Calculated properties

compound & system & method & remark & ΔE$_{B}$(Ga 1s, initial state) with respect to the pristine-film Ga average [eV] & change in the atom's initial-state Ga 1s binding energy on introducing the defect [eV] \\
\hline
amorphous InGaZnO4 & Ga atom (bonded to 5 O; 3.01 Å from the defect) at an O vacancy holding one H (charge -1; as H on metal; the missing O was bonded to 1 In and 2 Ga; nearest metals Ga at 1.5 Å, Zn at 1.6 Å, Zn at 2.3 Å, Ga at 2.5 Å and Ga at 3.0 Å) & r²SCAN & not checked against measurements; a learned potential made the glass; metals trap two of the electrons, and in HSE06 such forms are almost never as stable as charge +1; without the cell's charged background, about 0.2 eV higher per unit of positive charge; with the core hole its sign may differ & 0.04 & -0.05 \\